Calculated properties

HSE06 gives the Br4I2K2Te(001) surface (space group C2/m, no. 12) (12.9 Å thick) a calculated Eg (direct) of 2.754 eV. PBEsol predicts that a neutral W antisite on the Mn site (W_Mn) (site 4 of 4) in Mn8MoW3 (space group P3m1, no. 156) (36-atom cell, chemical potentials of the pure elements) has a formation energy of 1.24 eV. GFN1-xTB (tight binding) predicts that CGeSi8 (space group Cm, no. 8) has an electronic density of states near the Fermi level (within about 0.4 eV) of 0.107 states/eV per atom. PBEsol gives AmCO5Rb (space group P63/mmc, no. 194) (remark: doubtful) an electronic density of states near the Fermi level (within about 0.4 eV) of 0.438 states/eV per atom and a spin polarization near the Fermi level of 100 %.